DFT results

DFT (LDA) predicts that trigonal vanadium platinum sulfide VPtS4 [P-3m1, trigonal] has a net magnetization of 0.2 μB/atom.
DFT (r2SCAN) predicts that hexagonal titanium chromium aluminum carbide TiCr2AlC2 [P63/mmc, hexagonal] (-1% uniaxial strain along [0001]) has a net magnetization of 0.5 μB/atom.